Calculated properties

Formula & Space group & System & Method & Remark & Result \\
\hline
LaAu₂Cd₂ & I4/mmm, no. 139 & constrained to the LaAu₂Ag₂ lattice & PBEsol+SOC & - & density of states within about 0.2 eV of the Fermi level 0.439 states/eV per atom \\
RbLuIn₂I₆ & R3, no. 146 & - & r2SCAN & - & calculated smallest direct gap 3.034 eV \\
AlB2-type TaB2 & P6/mmm & +2.4% biaxial strain in the (10-10) plane & r2SCAN & - & lowest optical phonon at the zone centre (negative if imaginary) 341.5 cm⁻¹ \\
InFeB₂O₆ & R-3, no. 148 & uniaxial strain ∥ [11-20]: +1% & TASK & not the ground state & net magnetic moment 0.50 μB/atom \\
Zn₂SnSe₄ & I-4, no. 82 & pressure: 6 GPa & r2SCAN+D3(BJ)-ATM & - & mean electronic relative permittivity 7.674; long-wavelength refractive index (mean over directions) 2.770 \\
cubic gallium(III) arsenide & - & uniaxial strain ∥ [111]: +3.6%, transverse dimensions constant & PET-OMat-S+D3(BJ) (machine-learned potential) & - & energy relative to the unstrained cell 12.02 meV/atom; uniaxial stress, positive in tension 4.524 GPa \\
Mg₃GeN & Pm-3m, no. 221 & - & LDA & - & formation energy -0.58 eV/atom \\
Sr2SnI6 & C2/m & - & PET-OMat-S+D3(BJ) (machine-learned potential) & - & lowest optical phonon at the zone centre (negative if imaginary) 19.20 cm⁻¹ \\
Pb₇SnS₈ & Fm-3m, no. 225 & - & PBEsol & - & volume 25.4 Å³/atom \\
Zr₂VSi₂ & P4/mbm, no. 127 & - & SevenNet-0 (machine-learned potential) & - & bulk modulus 150 GPa \\
Hf₂V₃Ni & R-3m, no. 166 & - & PBEsol & - & density of states within about 0.2 eV of the Fermi level 0.943 states/eV per atom; shear modulus (Hill average) 68.97 GPa; Young's modulus (Hill average) 182.4 GPa; elastic constant C11 247.3 GPa; elastic constant C12 124.9 GPa; elastic constant C13 128.2 GPa \\
ZrPtNiCu & Pmmm & - & SevenNet-0 (machine-learned potential) & - & shear modulus (Hill average) 49.08 GPa; Young's modulus (Hill average) 132.9 GPa; Poisson's ratio (Hill average) 0.354; longitudinal speed of sound in a polycrystal 4.407 km/s; transverse speed of sound in a polycrystal 2.094 km/s; elastic Debye temperature 283.4 K \\